Q: What does r2SCAN+rVV10 give for the etch step (*Si)Si(OH)3 + H(g) → *Si• + SiH(OH)3(g) (H• breaking the last Si-Si back bond) on Si(111), with one H on each top Si atom (1.15 nm² cell)?
A: The ZPE correction to the reactant adsorption energy is 0.02 eV and the vibrational zero-point energy of the separated products relative to that of the separated reactants is 0.19 eV.

Task: estimate the r2SCAN+rVV10 result for the reaction O-AlMe(OH)* + H2O → O-Al(OH)2* + CH4 (co-reactant's ligand exchange; following O-H* + AlMe3 → O-AlMe2* + CH4 and then O-AlMe2* + H2O → O-AlMe(OH)* + CH4; the grafted Al is bonded to one O and one OH of the surface) on hydroxylated α-cristobalite SiO₂(101) (single silanols, 4.9 OH/nm²) (cell area 1.63 nm²) (remark: includes a rearrangement of the surface).
Answer: zero-point energy correction to the adsorption energy before reaction 0.13 eV